crystal; space group; system; theory; remark; result; measured
MoNbS4; Amm2; -; r2SCAN+D3(BJ); -; "density 4.701 g/cm³; mean distance to the nearest neighbour 2.435 Å"; -
InZnVF6; P312; ferromagnetic (10-10) planes stacked antiferromagnetically; DFT-r2SCAN; -; "density 3.967 g/cm³; mean distance to the nearest neighbour 2.049 Å"; -
rhodium (Rh); Cmcm; -; DFT-r2SCAN; -; "density 12.25 g/cm³; mean distance to the nearest neighbour 2.596 Å; lattice constant a 2.685 Å; lattice constant b 9.917 Å; lattice constant c 8.383 Å; shortest distance from Rh to another atom 2.571 Å"; Rh (fcc, Fm-3m): density 12.44 g/cm³ (293 K)
HfZrS2; Pmma; -; DFT-r2SCAN; -; "density 8.024 g/cm³; mean distance to the nearest neighbour 2.613 Å; lattice constant a 7.049 Å; lattice constant b 3.356 Å; lattice constant c 5.841 Å; mean distance from the Hf site to its 6 nearest neighbours 2.610 Å"; -
La2Y2In2O; I4/mmm; -; DFT-PBEsol; -; "density 6.311 g/cm³; mean distance to the nearest neighbour 2.735 Å; lattice constant a 4.690 Å; lattice constant c 16.78 Å; mean distance from the Y site to its 2 nearest neighbours 2.345 Å"; -
Mn3NiAl4; C2/m; -; DFT-r2SCAN; -; "density 5.187 g/cm³; mean distance to the nearest neighbour 2.519 Å; lattice constant a 8.356 Å; lattice constant b 6.129 Å; lattice constant c 9.166 Å; β of the conventional cell 115.3 °"; -
Hf3Sn2Se7Te3; P3m1; -; r2SCAN+D3(BJ); -; "density 6.919 g/cm³; mean distance to the nearest neighbour 2.729 Å; lattice constant a 3.842 Å; lattice constant c 32.07 Å; mean distance from the Sn site to its 6 nearest neighbours 2.764 Å"; -
In2CuVS4; Amm2; -; DFT-PBEsol; -; "density 4.486 g/cm³; mean distance to the nearest neighbour 2.346 Å; lattice constant a 3.949 Å; lattice constant b 7.312 Å; lattice constant c 12.11 Å; mean distance from the V site to its 4 nearest neighbours 2.234 Å"; -
PdCu3Au3In5; P3m1; -; DFT-r2SCAN; -; "density 10.28 g/cm³; mean distance to the nearest neighbour 2.704 Å; lattice constant a 5.442 Å; lattice constant c 9.206 Å; mean distance from the Cu site to its 10 nearest neighbours 2.702 Å"; -
PbSnTe2; Amm2; -; r2SCAN+rVV10; -; "density 7.393 g/cm³; mean distance to the nearest neighbour 2.959 Å; lattice constant a 4.604 Å; lattice constant b 4.526 Å; lattice constant c 12.53 Å; mean distance from the Te site to its first shell of neighbours 3.138 Å"; -
AuZn8; I4/mmm; -; DFT-r2SCAN; -; "density 9.115 g/cm³; mean distance to the nearest neighbour 2.696 Å; lattice constant a 8.253 Å; lattice constant c 3.852 Å; mean distance from the Zn site to its 12 nearest neighbours 2.739 Å"; -
TiTaCo4Ir2; Pmm2; -; DFT-PBEsol; -; "density 14.18 g/cm³; mean distance to the nearest neighbour 2.540 Å; lattice constant a 3.701 Å; lattice constant b 3.713 Å; lattice constant c 7.232 Å; mean distance from the Ir site to its 12 nearest neighbours 2.633 Å"; -
Ir3Cu7; Cm; -; DFT-PBEsol; -; "density 13.76 g/cm³; mean distance to the nearest neighbour 2.525 Å; lattice constant a 15.46 Å; lattice constant b 2.635 Å; lattice constant c 6.235 Å; β of the conventional cell 103.9 °"; -
B2 AgSc; Pm-3m; +0.5% biaxial strain in the (001) plane; DFT-PBEsol; -; "density 6.542 g/cm³; mean distance to the nearest neighbour 2.932 Å; shortest distance from Ag to its first shell of neighbours 2.932 Å; longest distance from Ag to its first shell of neighbours 2.932 Å; strain normal to the (001) plane -0.771 %"; -
MnFeAu4Pd3; P-1; P-1 configuration, 67% heteroatomic pairs; DFT-r2SCAN; -; "density 14.21 g/cm³; mean distance to the nearest neighbour 2.752 Å; lattice constant a 4.906 Å; lattice constant b 7.446 Å; lattice constant c 8.435 Å"; -
HgGaN3O6; R3; -; DFT-HSE06; -; "density 4.042 g/cm³; mean distance to the nearest neighbour 1.464 Å; lattice constant a 7.787 Å; lattice constant c 9.584 Å; mean distance from the Ga site to its 6 nearest neighbours 2.794 Å"; -
CuAl3In2Se8; P-4; -; DFT-HSE06; -; "density 4.645 g/cm³; mean distance to the nearest neighbour 2.412 Å; lattice constant a 5.644 Å; lattice constant c 11.29 Å; mean distance from the Cu site to its 4 nearest neighbours 2.456 Å"; -
AgFe2GaTe4; P1; -; DFT-PBEsol; not the ground state; "density 6.034 g/cm³; mean distance to the nearest neighbour 2.575 Å; lattice constant a 7.370 Å; lattice constant b 7.406 Å; lattice constant c 8.541 Å"; -
Mg3Sn4GeO8; Pm; at 6 GPa; rev-vdW-DF2; -; "density 5.441 g/cm³; mean distance to the nearest neighbour 2.024 Å; shortest distance from Mg to its first shell of neighbours 1.939 Å; longest distance from Mg to its first shell of neighbours 2.262 Å; change in volume -11.93 %"; -
Y3Rh2CuIn3; P-62m; -; DFT-r2SCAN; -; "density 7.756 g/cm³; mean distance to the nearest neighbour 2.828 Å; lattice constant a 7.597 Å; lattice constant c 3.772 Å; mean distance from the Cu site to its 9 nearest neighbours 2.844 Å"; -
CrCuNi2; F222; -; DFT-PBEsol; -; "density 8.710 g/cm³; mean distance to the nearest neighbour 2.475 Å; lattice constant a 4.949 Å; lattice constant b 4.954 Å; lattice constant c 7.244 Å; mean distance from the Cu site to its 12 nearest neighbours 2.505 Å"; -
ZrPd2Ga; P63/mmc; -; DFT-r2SCAN; -; "density 9.085 g/cm³; mean distance to the nearest neighbour 2.652 Å; lattice constant a 4.294 Å; lattice constant c 8.559 Å; mean distance from the Pd site to its 11 nearest neighbours 2.786 Å"; -
PtCoNi; P3m1; -; DFT-PBEsol; -; "density 14.05 g/cm³; mean distance to the nearest neighbour 2.485 Å; lattice constant a 2.618 Å; lattice constant c 12.45 Å; mean distance from the Pt site to its 12 nearest neighbours 2.690 Å"; -
ordered Cd0.5Hg0.5Se; R3m; -; DFT-PBEsol; -; "density 6.828 g/cm³; mean distance to the nearest neighbour 2.647 Å; lattice constant a 4.330 Å; lattice constant c 42.32 Å; mean distance from the Hg site to its 4 nearest neighbours 2.656 Å"; -